F1 Na3 Te1 [Pm3̄m, cubic] | strained cells' levels (r²SCAN, without spin-orbit coupling) | deformation potential E_def of the valence band 2.7 eV
Mg1 Te4 Zn3 [I4̄2m, tetragonal] | strained cells' levels (r²SCAN, without spin-orbit coupling) | deformation potential E_def of the valence band 1.4 eV
SrGa4Se7 [Pc], temperature: 900, bands: hse06, carriers: holes, doping: 19 | strained cells' levels (r²SCAN, without spin-orbit coupling) | deformation potential E_def of the valence band 1.2 eV
tetragonal TlInTe₂ [I4/mcm, tetragonal] | strained cells' levels (r²SCAN, without spin-orbit coupling) | deformation potential E_def of the valence band 3.7 eV
rhombohedral Sb₂Te₃ | strained cells' levels (r²SCAN, without spin-orbit coupling) | deformation potential E_def of the valence band 5.3 eV
Cd5 S4 Se1 [I4̄, tetragonal], temperature: 600, bands: hse06, carriers: holes, doping: 19 | strained cells' levels (r²SCAN, without spin-orbit coupling) | deformation potential E_def of the valence band 1.6 eV
PbBi2S4 [Pnma] | strained cells' levels (r²SCAN, without spin-orbit coupling) | deformation potential E_def of the valence band 1.6 eV
tetradymite-type Sb₂Te₂S [R3̄m, rhombohedral], temperature: 600, bands: hse06, carriers: holes, doping: 19 | strained cells' levels (r²SCAN, without spin-orbit coupling) | deformation potential E_def of the valence band 4.9 eV
Ag1 Ga1 Se3 Zn1 [Cm, monoclinic] | strained cells' levels (r²SCAN, without spin-orbit coupling) | deformation potential E_def of the valence band 2.4 eV
Cd2 In1 Li1 Te4 [I4̄2m, tetragonal] | strained cells' levels (r²SCAN, without spin-orbit coupling) | deformation potential E_def of the valence band 1.2 eV
zinc-blende CdS [F-43m], temperature: 300, bands: hse06, carriers: holes, doping: 19 | strained cells' levels (r²SCAN, without spin-orbit coupling) | deformation potential E_def of the valence band 1.6 eV
Cl1 O2 Sb1 Sr1 [Cmcm, orthorhombic] | strained cells' levels (r²SCAN, without spin-orbit coupling) | deformation potential E_def of the valence band 0.9 eV
Ba2 Cl1 In1 O3 [P4/nmm, tetragonal], temperature: 600, bands: hse06, carriers: holes, doping: 19 | strained cells' levels (r²SCAN, without spin-orbit coupling) | deformation potential E_def of the valence band 1.4 eV
Ba2 In1 Se5 Y1 [Cmc2₁, orthorhombic] | strained cells' levels (r²SCAN, without spin-orbit coupling) | deformation potential E_def of the valence band 1.2 eV
Mg2 Te3 Zn1 [Cc, monoclinic] | strained cells' levels (r²SCAN, without spin-orbit coupling) | deformation potential E_def of the valence band 1.9 eV
Ga1 Na1 Te4 Zn2 [I4̄2m, tetragonal] | strained cells' levels (r²SCAN, without spin-orbit coupling) | deformation potential E_def of the valence band 1.1 eV